DFT results

At the rev-vdW-DF2 level, SnGeSTe [Pm] shows a calculated band gap of 0.3 eV.
According to MS1, Se substituting for Te (6-fold site) in K2Te3 [Pnma] (1 in 24) (remark: doubtful: it includes the strain energy of another functional's geometry) has a substitution energy of 0.0 eV.
At the HSE06 level, the barium indium tin arsenide Ba2InSnAs [P2_1/m] shows a calculated band gap of 0.4 eV.
According to r2SCAN, Se substituting for Si (site 3 of 3) in 6H-SiC [P63mc] (1 in 24) has a substitution energy of 6.4 eV.
At the PBE0 level, a neutral N vacancy (site 6 of 8) in Ge3Si3N8 [Cc] (28-atom cell) shows a calculated gap between filled and empty levels of 2.049 eV, a net spin moment of the cell of 1 μB and a largest spin moment on one atom of 0.182 μB.
According to PBEsol, the zirconium palladium phosphide Zr3Pd4P4 [Immm] has a density of states within about 0.4 eV of the Fermi level of 0.396 states/eV per atom.
According to HSEsol, the Zr-Mn-Zn-Cu compound ZrMnZn2Cu2 [Imm2] (remark: doubtful: it includes the strain energy of another functional's geometry) has an energy of mixing from ZrMnZn4 and ZrMnCu4 in the F-43m structure of -59.73 meV/atom.
According to r2SCAN, an yttrium-on-strontium substitution (Y(Sr)) (site 3 of 3) in strontium scandium oxide Sr3Sc4O9 [R3] (substituted fraction x = 1/6) has a calculated widest gap near the Fermi level of 3.223 eV and a calculated gap between filled and empty levels of 0.638 eV.
At the BEEF-vdW level, Ge substituting for Al in B2 CoAl [Pm-3m] (1 in 16) shows a substitution energy of 1.1 eV.
At the PBEsol level, the (001) surface of Ta3Nb2C5 [Immm] (15.7 Å film) shows a density of states within about 0.2 eV of the Fermi level of 0.380 states/eV per atom.
At the PBEsol level, CsKI2O6 [Pm] (remark: doubtful: the cell and its end members may not have kept one structure) shows an energy of mixing from CsIO3 and KIO3 in the Pmn21 structure of 5.875 meV/atom.
According to r2SCAN+rVV10, the (010) surface of iron silicide Fe3Si4 [C2/m] (5.4 Å slab) has a net magnetic moment of 0.9 μB per atom.
According to r2SCAN, a film, in (10-10) orientation, of titanium germanide Ti2Ge (t ≈ 12 Å, outermost Ti atoms replaced with Ni) has a work function of 5.1 eV.
At the r2SCAN+rVV10 level, the lutetium zirconium oxide Lu2Zr2O7 [C2/m] shows a calculated smallest direct gap of 4.765 eV.
According to OFR2, PtPd3Te5Se3 [P1] (remark: doubtful: it includes the strain energy of another functional's geometry) has an energy of mixing from PtPd3Te8 and PtPd3Se8 in the C2/m structure of 5.776 meV/atom.
According to PBEsol, the (10-10) surface of titanium copper silicide Ti3Cu4Si2 [P-62m] (15.7 Å slab) has a density of states within about 0.2 eV of the Fermi level of 0.592 states/eV per atom.
According to HSE06, MoSiGe [P3_212] has an onset of strong absorption (10 per μm) of 1.460 eV, a reflectance at 589 nm of 56.25 %, a refractive index at 193 nm of 2.909 and an extinction coefficient at 193 nm of 3.607.
According to HSE06, the (100) surface of Co3Ag2Cu2 [I4mm] (4.0 Å film) has a calculated band gap of 0.0 eV.
According to r2SCAN, the (110) surface of Sr-Pd-Ag compound Sr2PdAg [P4/mmm] (5.3 Å slab) (remark: doubtful) has a density of states within about 0.2 eV of the Fermi level of 0.479 states/eV per atom.
At the PBEsol level, the yttrium gallium selenide YGaSe2 [R3m] shows a volume of 25 Å³ per atom.
According to SevenNet-0 (machine-learned potential), the Zr-V-Ir-Ga compound Zr4VIrGa2 [I4/mmm] has a bulk modulus of 127 GPa.
According to HSE06, a neutral aluminum vacancy (V(Al)) in gallium aluminum arsenide Ga5Al2As7 [Imm2] (supercell of 28 atoms) has a calculated gap between filled and empty levels of 0.000 eV.
According to r2SCAN, a tungsten-on-tin substitution (W(Sn)) in paolovite (Pd2Sn) (substituted fraction x = 1/8) has a lattice constant a of 5.618 Å, a lattice constant b of 4.335 Å, a lattice constant c of 8.201 Å, a mean distance from the doped site to its 10 nearest neighbours of 2.704 Å and a change in volume per atom of -0.963 %.
According to SevenNet-0 (machine-learned potential), the Ta-W compound TaW7 [Pm-3] has a shear modulus (Hill average) of 78.04 GPa, a Young's modulus (Hill average) of 215.8 GPa, an elastic constant C11 of 488.7 GPa, an elastic constant C12 of 214.1 GPa, an elastic constant C44 of 52.46 GPa and a Poisson's ratio (Hill average) of 0.382.